With optB86b-vdW, we obtain for monoclinic zirconium cobalt silicide (Zr<sub>2</sub>CoSi<sub>2</sub>) (#12) (uniaxially strained by +0.8% along [010]) a N(E) within ~0.2 eV of E<sub>F</sub> of 0.719 states/eV per atom. Calculations on tetragonal intermetallic V<sub>4</sub>IrAu (#123) with DFT (r2SCAN) yield a N(E) within ~0.2 eV of E<sub>F</sub> of 1.454 states/eV per atom. Calculations on tetragonal cadmium tin sulfide (Cd<sub>3</sub>SnS<sub>4</sub>) (#123) with hybrid DFT (HSE06) yield a N(E) within ~0.2 eV of E<sub>F</sub> of 0.073 states/eV per atom, a VRH shear modulus G of 32.72 GPa, a VRH-averaged elastic modulus E of 85.18 GPa, a second-order elastic constant C<sub>11</sub> of 105.6 GPa, a second-order elastic constant C<sub>12</sub> of 61.03 GPa and a second-order elastic constant C<sub>13</sub> of 45.09 GPa. Calculations on NaCl-type indium monoselenide with vdW-DF3-opt2 yield a N(E) within ~0.2 eV of E<sub>F</sub> of 0.510 states/eV per atom and a Fermi-surface average of v<sub>F</sub> of 8.227 10⁵ m/s. Calculations on hexagonal intermetallic ZrPdAl (#194) with DFT (r2SCAN) yield a N(E) within ~0.2 eV of E<sub>F</sub> of 0.445 states/eV per atom, a direction-averaged Drude plasma frequency of 4.569 eV, an in-plane Drude plasma frequency of 3.962 eV, a c-axis Drude plasma frequency of 5.587 eV, a direction-averaged ρλ of 14.14 10⁻¹⁶ Ω m² and an in-plane ρλ product of 18.08 10⁻¹⁶ Ω m². With DFT (LDA), we obtain for orthorhombic lanthanum rhodium antimonide (La<sub>2</sub>Rh<sub>2</sub>Sb) (#71) a N(E) within ~0.2 eV of E<sub>F</sub> of 0.534 states/eV per atom. Calculations on orthorhombic intermetallic CuSn<sub>4</sub> (#68) (+2% strain along [010], no Poisson relaxation) with HISS yield a N(E) within ~0.2 eV of E<sub>F</sub> of 0.368 states/eV per atom and an axial stress under uniaxial loading (tensile positive) of 2.151 GPa. With LDA+SOC, we obtain for cubic intermetallic LuAg<sub>2</sub>In (#225) (fixed ScAg<sub>2</sub>In cell) a N(E) within ~0.2 eV of E<sub>F</sub> of 0.335 states/eV per atom and a Fermi-surface average of v<sub>F</sub> of 7.635 10⁵ m/s. With r2SCAN+SOC, we obtain for trigonal intermetallic Au<sub>5</sub>Cu (#164) a N(E) within ~0.2 eV of E<sub>F</sub> of 0.289 states/eV per atom. With DFT (r2SCAN), we obtain for tetragonal intermetallic Cu<sub>2</sub>InGa (#123) a N(E) within ~0.2 eV of E<sub>F</sub> of 0.328 states/eV per atom, a direction-averaged Drude plasma frequency of 8.083 eV, an in-plane Drude plasma frequency of 8.682 eV, a c-axis Drude plasma frequency of 6.726 eV, a direction-averaged ρλ of 8.718 10⁻¹⁶ Ω m² and an in-plane ρλ product of 7.843 10⁻¹⁶ Ω m². Calculations on orthorhombic Ti<sub>2</sub>BN (#63) ([100], [010] shear strain component = +2.25%) with DFT (r2SCAN) yield a N(E) within ~0.2 eV of E<sub>F</sub> of 0.344 states/eV per atom, a strain energy of 2.225 meV atom⁻¹ and a shearing stress of 3.268 GPa. Calculations on InY4Zn2Al (R-3m) with DFT (r2SCAN) yield a N(E) within ~0.2 eV of E<sub>F</sub> of 0.560 states/eV per atom. Calculations on Hf2CSn MAX phase (P63/mmc) (+6.75% shear strain between [1-100] and [0001]) with r2SCAN+SOC yield a N(E) within ~0.2 eV of E<sub>F</sub> of 0.364 states/eV per atom. With HSEsol, we obtain for TiCoAgCu (P4mm) (at 6 GPa) a N(E) within ~0.2 eV of E<sub>F</sub> of 0.700 states/eV per atom and a Fermi-surface average of v<sub>F</sub> of 2.747 10⁵ m/s. Calculations on trigonal ZrHf<sub>2</sub>Se<sub>4</sub>Te<sub>2</sub> (#156) (fixed ZrPt<sub>2</sub>Se<sub>4</sub>Te<sub>2</sub> cell) with HSE06+D3(BJ) yield a N(E) within ~0.2 eV of E<sub>F</sub> of 0.134 states/eV per atom. With DFT-PBEsol, we obtain for Co3InN (Pm-3m) a N(E) within ~0.2 eV of E<sub>F</sub> of 0.655 states/eV per atom, a spin polarization ratio near the Fermi energy of -30.47 % and a largest local magnetic moment (spin contribution) of 0.800 Bohr magnetons.